Simulation summary

* HfZr2N4 in Pnma: r²SCAN ΔEf -1.84 eV atom⁻¹
* Ga4GeSb2Te in I-42m: AMSET without the carriers' screening of phonons (r²SCAN's bands fitted to HSE06's, with spin-orbit coupling) AMSET thermopower at n = 10¹⁹ cm⁻³ and T = 900 K -299 uV/K, electron POP scattering rate at 900 K (undoped crystal) 21.9 per ps, best-to-worst-axis S²σ ratio at 900 K from AMSET, at the electron concentration that maximizes the best-axis S²σ 1.5
* Sr4Ga2O7 in P21/c: HSE calculated Eg 4.79 eV
* Ti7NbN8 in Fm-3m: r²SCAN magnetic moment per atom 0.00 Bohr magnetons per atom
* Sc3FeC4 in Immm: r²SCAN+DMFT at 600 K with a fixed double counting (remark: with mostly assumed scattering) κe(600 K) from paramagnetic DMFT 16.6 W/(m·K)
* Cd3Te2S in Cc, temperature: 600, bands: hse06, carriers: electrons, doping: 19: strained cells' levels (r²SCAN, without spin-orbit coupling) deformation potential constant E1 for electrons 4.6 eV
* Li2ZnSi in P63/mmc: r²SCAN theoretical density 2.85 g cm⁻³, energy above the convex hull of competing phases -46 meV/atom, energy of cohesion 2.64 eV atom⁻¹, electronic density of states at the Fermi level N(EF) 0.09 per eV per atom
* ScMoB4 in Pmma: r²SCAN theoretical density 5.54 g cm⁻³, energy above the convex hull of competing phases 74 meV/atom, energy of cohesion 6.44 eV atom⁻¹, electronic density of states at the Fermi level N(EF) 0.25 per eV per atom